Simulation summary

compound  symmetry  method  mean atomic volume [Å^3/atom]
BaLu2MnO5  Pnma  r²SCAN+U  14
KPbSb  Pnma  r²SCAN+rVV10  35
Ti3Pd5  #123  DFT-r2SCAN  15
CdAlGe3Si3AsS  #160  DFT-r2SCAN  22